We ran r²SCAN on ScZrNi (space group Pnma) and found that its elastic stiffness constant C44 is 46.8 GPa, its elastic stiffness constant C55 is 26.5 GPa and its elastic stiffness constant C66 is 48.5 GPa.
When Bi5Al2O12 (space group C2/m) is calculated with r²SCAN, the elastic stiffness constant C46 is 5.0 GPa.
When Ba3Si2P4 (space group C2/c) is calculated with r2SCAN+rVV10, the elastic stiffness constant C46 is 0.4 GPa.
We ran r2SCAN+rVV10 on C8H5F (space group P21) and found that its elastic stiffness constant C46 is -1.0 GPa.
When Hf3Zn7Al2 (space group R-3m) is calculated with r²SCAN, the elastic stiffness constant C11 is 217 GPa, the elastic stiffness constant C12 is 63.2 GPa, the elastic stiffness constant C13 is 75.8 GPa, the elastic stiffness constant C33 is 201 GPa, the elastic stiffness constant C44 is 77.4 GPa and the elastic stiffness constant C14 is -3.2 GPa.
When Y3Ru2Zn9 (space group Immm) is calculated with r²SCAN, the elastic stiffness constant C11 is 175 GPa, the elastic stiffness constant C12 is 52.2 GPa, the elastic stiffness constant C13 is 72.4 GPa, the elastic stiffness constant C22 is 136 GPa, the elastic stiffness constant C23 is 72.0 GPa and the elastic stiffness constant C33 is 138 GPa.
We ran r2SCAN+U on Co2Mn3Ti(PO4)6 (space group P1) and found that its elastic stiffness constant C45 is -0.2 GPa, its elastic stiffness constant C46 is 17.4 GPa and its elastic stiffness constant C56 is 0.5 GPa.
When H3PO4 (space group P21/c) is calculated with r2SCAN+rVV10, the elastic stiffness constant C46 is 2.5 GPa.
When Rb4SrPu3O12 (space group Im-3m) is calculated with r²SCAN, the elastic stiffness constant C11 is 201 GPa, the elastic stiffness constant C12 is 44.9 GPa and the elastic stiffness constant C44 is 41.2 GPa.
When Mn2TiV3(PO4)6 (space group P1) is calculated with r2SCAN+U, the elastic stiffness constant C24 is 9.3 GPa, the elastic stiffness constant C25 is 3.3 GPa, the elastic stiffness constant C26 is 16.9 GPa, the elastic stiffness constant C34 is 5.4 GPa, the elastic stiffness constant C35 is -15.1 GPa and the elastic stiffness constant C36 is 1.6 GPa.
When LiTbCu2P2 (space group P-3m1) is calculated with r²SCAN, the elastic stiffness constant C11 is 239 GPa, the elastic stiffness constant C12 is 60.8 GPa, the elastic stiffness constant C13 is 41.2 GPa, the elastic stiffness constant C33 is 129 GPa, the elastic stiffness constant C44 is 53.3 GPa and the elastic stiffness constant C14 is -29.2 GPa.
When Ba2La3Sn4 (space group P21/c) is calculated with r²SCAN, the elastic stiffness constant C11 is 71.4 GPa, the elastic stiffness constant C12 is 32.2 GPa, the elastic stiffness constant C13 is 25.2 GPa, the elastic stiffness constant C22 is 67.6 GPa, the elastic stiffness constant C23 is 25.5 GPa and the elastic stiffness constant C33 is 72.6 GPa.